formula, space group, system, method, remark, electron affinity χ [eV]
CaAl2Te4, I422, "(100) surface, 12.0 Å film", HSE, -, 3.65
Ni2SeS3, -, ultrathin sheet, optB86b-vdW, -, 5.27
SrSeO3, P21/m, "(100) surface, 4.2 Å film", GGA-PBEsol, -, 1.71
BaZrN2, -, "(100) thin film, about 10 Å thick, with Pb for the outermost Ba", vdW-DF3-opt2, -, 3.00
HfZrSSe3, "Cm, #8", "ultrathin sheet, 2 layers", HISS, doubtful, 5.04
Ni2PtF8 (001) surface, "C2/m, #12", 12.5 Å film, r²SCAN, not the ground state, 5.59
AgCu2PSe4 (100) surface, "I-42m, #121", 11.4 Å film, r²SCAN, -, 4.29
TlCdSbCl6 (11-20) surface, "P312, #149", 6.8 Å film, r²SCAN, -, 3.43